Computed values

- Ti3CrN4 [R-3m, rhombohedral], (11-20) surface, 7.4-Å-thick slab: DFT-PBEsol (remark: doubtful) nearest-neighbor distance averaged over all atoms 1.987 angstrom, film thickness measured between the outermost atomic centers 5.924 angstrom, minimum nearest-neighbour distance 1.891 angstrom
- BaZrO3 [I4/mcm], Au substituting for Zr, 1 in 8: mBEEF (remark: doubtful) net spin magnetisation per cell 0.112 μ_B, maximum local spin moment 0.049 μ_B
- GeRhTe3 [R-3, rhombohedral], sheet, 2 layers thick: HSE06+D3 cleavage energy E_cl 0.28 J/m²
- ordered BTe0.25Se0.75S [P1, triclinic]: rVV10 (remark: doubtful: the cell and its end members may not have kept one structure) excess enthalpy over a mechanical mixture of P-1 BSeS and P-1 BTeS 3.238 meV per atom
- AgBi2S3F [P21/m], (010) surface, 5.9 Å film: DFT-HSE06 calculated min. direct gap 1.711 eV
- MgVO3 [Cmcm, orthorhombic]: DFT-PBEsol softest optical mode frequency at q = 0 (negative if unstable) 89.52 1/cm
- SnGe [Cm], Bi substituting for Ge (site 4 of 4), 1 in 16: DFT-PBEsol density of electronic states g(E) within roughly 0.4 eV on either side of the Fermi level 0.235 states/eV per atom
- ZrCoC [P-62m, hexagonal], V_Co^×, supercell size: 27 atoms, reference: pure elements: BEEF-vdW (remark: doubtful: it includes the strain energy of another functional's geometry) formation energy E_f 0.60 eV
- AgZn4 [I4/mmm, tetragonal], (101) surface, 8.2-Å-thick slab: vdW-DF (remark: doubtful: it includes the strain energy of another functional's geometry) surface energy 0.95 J/m²
- Zr2Co2Al [P4/mbm, tetragonal], (100) surface, 3.4-Å-thick slab: SOGGA (remark: doubtful: it includes the strain energy of another functional's geometry) surface energy 2.20 J/m²
- ordered In0.5Al0.5Se [Cc, monoclinic], S_Se (site 2 of 2), 1 in every 16 substituted: DFT (LDA) (remark: doubtful: it includes the strain energy of another functional's geometry) ΔE_sub -0.47 eV
- Engel's salt (KMgH9C2O10), H_i^×, supercell size: 46 atoms, reference: pure elements: DFT-HSE06 (remark: doubtful: it includes the strain energy of another functional's geometry) formation energy E_f 2.69 eV
- CsAgCl3 [I4/mmm, tetragonal], V_Ag^× (4-fold site), 40-atom supercell: DFT-r2SCAN density of electronic states g(E) within roughly 0.4 eV on either side of the Fermi level 0.272 states/eV per atom
- titanium(III) oxide [Immm, orthorhombic]: GFN1-xTB (tight binding) density of electronic states g(E) within roughly 0.4 eV on either side of the Fermi level 1.373 states/eV per atom
- ZnSiAsP [I2_12_12_1, orthorhombic]: PET-OMAD-S (machine-learned potential) elastic-constant Debye temperature T_D 410.8 K
- A15 Ti3Au, Cr_Ti, 1 in every 24 substituted: MACE-MPA-0 (machine-learned potential) ΔE_sub 0.51 eV
- Ca3Mg7Ag4 [C2/m, monoclinic], Pb_Mg (site 4 of 4), 1 in every 21 substituted: DFT-PBEsol density of electronic states g(E) within roughly 0.4 eV on either side of the Fermi level 0.517 states/eV per atom
- Sc7Co2Se2 [Imm2, orthorhombic], (010) surface, 6.9-Å-thick slab: optPBE-vdW work function Φ 4.01 eV
- Y3RuAl3Sn2 [P-62m, hexagonal], (10-10) surface, 12.4-Å-thick slab: DFT-r2SCAN work function Φ 3.30 eV
- AgTe3I [Pmna], As substituting for Te (3-fold site), 1 in 24: DFT (LDA) calculated width of the largest electronic gap close to E_F 0.725 eV, calculated energy gap between occupied and unoccupied states 0.000 eV
- Ga5N2P3 [Imm2], (100) surface, 3.6 Å film: DFT-HSE06 calculated E_g 3.01 eV
- Lu2MoO6 [I-42m, tetragonal], (101) surface, 11.6-Å-thick slab: DFT-r2SCAN surface energy 0.94 J/m²
- Y2Ir3Zn [R-3m, rhombohedral], Ir_Y^×, supercell size: 24 atoms, reference: pure elements: DFT-HSE06 (remark: doubtful: it includes the strain energy of another functional's geometry) formation energy E_f 2.78 eV
- ordered SrSn0.75Si0.125Ge0.125 [Fmm2, orthorhombic]: DFT-r2SCAN volume 33.3 Å3/atom